{"compound": "neutral Cd atom interacting with a neutral Ta atom in vacuum", "system": "lowest-energy state found, ratio of the interatomic potential to the unscreened nuclear repulsion", "method": "scalar-relativistic r2SCAN", "remark": "not checked against measurements; lacks spin-orbit coupling, which matters here", "Coulomb screening factor for atoms 1.8 Å apart": 0.000330, "Coulomb screening factor for atoms 2 Å apart": 0.000155, "Coulomb screening factor for atoms 2.2 Å apart": 6.08e-05, "Coulomb screening factor for atoms 2.4 Å apart": 1.1e-05, "Coulomb screening factor for atoms 2.6 Å apart": -1.5e-05, "Coulomb screening factor for atoms 2.8 Å apart": -2.38e-05}
{"compound": "amorphous In-Ga-Zn oxide (In:Ga:Zn = 2:1:2)", "system": "O atom (bonded to 3 In; 2.98 Å from the defect) at interstitial H (charge -1; as H on metal; nearest metals Zn at 1.8 Å, In at 1.8 Å, Zn at 3.0 Å, Ga at 3.0 Å and In at 3.0 Å)", "method": "LAK on r2SCAN geometries", "remark": "such values missed their lab check; a learned potential made the glass; usually not the lowest form at this charge; includes a lasting rearrangement of the glass", "¹⁷O NMR quadrupolar coupling parameter C_Q [MHz]": 4.18}
{"compound": "gas-phase reaction CF2Cl2 → CF2Cl + Cl", "method": "a collision-limit estimate on ωB97M-V//PBE0-D3(BJ)", "remark": "not checked against measurements", "upper bound on log10(k∞/s⁻¹) at 200 °C": -20.2, "upper bound on log10(k∞/s⁻¹) at 300 °C": -13.6, "upper bound on log10(k∞/s⁻¹) at 400 °C": -9.0}
{"compound": "sublimation Li2(hmds)2(C4H10O)2(s) → Li2(hmds)2(C4H10O)2(g) (C4H10O has SMILES CCOCC)", "system": "molecular crystal in the P-4n2 structure, primitive cell of 2 formula units", "method": "r2SCAN-D4//rev-vdW-DF2", "remark": "the same calculation in rev-vdW-DF2 missed its lab check on differences between like compounds", "ΔE_sub (static, no vibrations) [kJ/mol]": 131.6, "ΔH_sub(298 K) estimated as ΔE_static − 2RT [kJ/mol]": 126.6, "D4 dispersion correction to the static sublimation energy [kJ/mol]": 93.2}
{"compound": "O vacancy with added F near the interface of SiO2 on Si0.75Ge0.25(001) strained to Si", "system": "1.8 angstroms inside the SiO2 (amorphous) from interface 1", "method": "HSE06", "remark": "one site in one model; not checked against measurements", "binding energy (positive if bound) relative to interstitial F 5.3 Å into the amorphous SiO2 (Fermi level at the CBM of Si0.75Ge0.25) [eV]": 0.78}
{"compound": "glassy MgSiO3", "system": "reaction Si-O + H2O → Si-OH + H-O of one molecule with one Si-O bond, at one 1.71 Å bond picked for a low product, with the attacked Si bonded to 4 O, and the leaving O to 2 Si and 1 Mg at angles of 112° and 112° to the bond, before the molecule comes", "method": "r2SCAN+rVV10", "remark": "a learned potential made the glass", "atoms-in-molecules (AIM) charge on the Si undergoing attack [e]": 3.22, "Bader charge on the leaving O atom [e]": -1.67}
{"compound": "SF4 on p(2×2)-O/Ru(0001), 0.25 ML O in hcp hollows", "system": "coverage 0.99 per nm², reacted: split into SF3 (on Ru) and F (on Ru), 1 S-F bond opened", "method": "r2SCAN+rVV10", "remark": "not checked against measurements; other products may be lower", "energy change on reactive adsorption of the gas-phase molecule (negative if exothermic) [eV]": -1.92}
{"compound": "the reaction MoCl2* → MoCl* + Cl* on Mo/Si-terminated tetragonal MoSi2(110)", "method": "RPBE//rev-vdW-DF2", "barrier height from the adsorbed reactant to the transition state [eV]": 0.67}